{"compound": "amorphous SiO2 with a surface OH density of 4.1 nm⁻²", "system": "reaction O-H* + O-Si(OH)3* → (O)2Si(OH)2* + H2O (condensation; following O-H* + SiCl4 → O-SiCl3* + HCl and then O-SiCl3* + H2O → O-SiCl2(OH)* + HCl and then O-SiCl2(OH)* + H2O → O-SiCl(OH)2* + HCl and then O-SiCl(OH)2* + H2O → O-Si(OH)3* + HCl; the grafted Si is bonded to one O of the surface), 1.45 nm² cell", "method": "r2SCAN+rVV10", "remark": "not checked against measurements; one patch of a glass that a learned potential made", "ΔE_rxn (to separated products) [eV]": 0.82, "ΔE_rxn to the separated products at the best site found [eV]": 0.60, "ΔE_rxn to the adsorbed products, prior to product desorption [eV]": 0.27, "energy required to desorb the gaseous product [eV]": 0.54}
{"compound": "reaction Si3H8* → SiH3SiH2SiH2* + H* on Si-terminated NbSi2(10-12) precovered with 3.9 N(CH3)2 per nm²", "system": "1.53 nm² cell", "method": "optB88-vdW//rev-vdW-DF2", "remark": "not checked against measurements; an adsorbed state may be short-lived; it may split as it lands; the layer rearranges into a higher form than its reference, and a lower one may exist; an adsorbate has partly split", "reaction energy relative to isolated adsorbed species, without coadsorbate interactions [eV]": -0.33}
{"compound": "clean InAs(111)B-(2×2) surface", "system": "reaction In(CH3)3(g) → In(CH3)2* + CH3* (dissociative adsorption) at two atoms of one trimer (bare As and bare As), 1.92 nm² cell", "method": "r2SCAN+rVV10", "remark": "not checked against measurements; other bonds change too", "energy of the product relative to the separated reactants [eV]": -0.51}
{"compound": "the reaction AlHI* → AlH* + I* on Al/Cu-terminated θ-CuAl2(101)", "method": "rev-vdW-DF2", "remark": "this method puts whole depositions too far uphill", "reaction energy relative to isolated adsorbed species, without coadsorbate interactions [eV]": -0.10}
{"compound": "the reaction [CH3][N]1[Si]2[N]([CH3])[C]12[CH3]* → cyclo[C(CH3)N(CH3)SiN(CH3)]* on Ni/Si-terminated NiSi(010) (axes b < a < c)", "method": "RPBE//rev-vdW-DF2", "remark": "not checked against measurements", "reaction energy relative to isolated adsorbed species, without coadsorbate interactions [eV]": 0.86}
{"compound": "(-111) surface of monoclinic ZrO2, hydroxylated with 4.5 bridging OH per nm²", "system": "reaction O-H* + MgCp2 → O-Mg(C5H5)* + CpH (first ligand exchange), 1.33 nm² cell", "method": "r2SCAN+rVV10", "remark": "not checked against measurements", "energy of the separated products relative to the separated reactants [eV]": -0.56, "energy of the separated products relative to the separated reactants for the best site identified [eV]": -1.32, "energy of reaction with all products still adsorbed, relative to the isolated reactants [eV]": -1.40, "energy required to desorb the gaseous product [eV]": 0.84}
{"compound": "wurtzite-phase ZnO(0001) ALD starting surface with 5.6 bridging hydroxyls (OH) per nm²", "system": "reaction O-H* + O-InMe2* → (O)2InMe* + CH4 (later ligand exchange; following O-H* + InMe3 → O-InMe2* + CH4; the grafted In is bonded to one O and one OH of the surface), 1.08 nm² cell", "method": "r2SCAN+rVV10", "remark": "not checked against measurements; may be largely strain; the polar slab has an unscreened field", "energy of reaction to the separated products [eV]": 0.38, "reaction energy with products still adsorbed [eV]": 0.12, "ΔE_des of the gaseous product [eV]": 0.26}
{"compound": "GaF3(01-12), fivefold site", "system": "ligand transfer F* + SiCl4 → Cl* + SiFCl3, which hands Cl to a top Ga atom (originally bonded to 5 F; already with 1 Cl in place of as many F), 2.01 nm² cell", "method": "RPBE//r2SCAN+rVV10", "remark": "not checked against measurements; other bonds change too", "energy of the adsorbed products relative to the separated reactants, before desorption [eV]": 0.31}
{"compound": "H abstraction from H2O* by Me-amd* yielding OH* and HMe-amd* on the (0001) surface of cobalt", "system": "HMe-amd: N,N'-dimethylacetamidine, Me-amd: N,N'-dimethylacetamidinate", "method": "rev-vdW-DF2", "remark": "not checked against measurements", "reaction energy relative to isolated adsorbed species, without coadsorbate interactions [eV]": -0.27}
{"compound": "clean GaP(110)", "system": "reaction Zn (adatom) + Ga (top layer) → Zn (top layer) + Ga (adatom) (an adatom's exchange into the top layer), 1.25 nm² cell", "method": "r2SCAN+rVV10", "remark": "not checked against measurements", "energy of the products relative to the reactants [eV]": -0.08}
{"compound": "bare Ir(111) surface", "system": "reaction Mo(CO)6 → Mo(CO)5* + CO* (dissociative adsorption), 1.02 nm² cell", "method": "rev-vdW-DF2//r2SCAN+rVV10", "remark": "not checked against measurements; other bonds change too", "energy of the product relative to the separated reactants [eV]": -3.62}
{"compound": "the reaction CH3OH* → CH3O* + H* on Rh(111) precovered with 1.3 hfac per nm²", "system": "1.57 nm² cell, hfac: hexafluoroacetylacetonate", "method": "optB88-vdW//rev-vdW-DF2", "remark": "not checked against measurements", "reaction energy relative to isolated adsorbed species, without coadsorbate interactions [eV]": 0.20}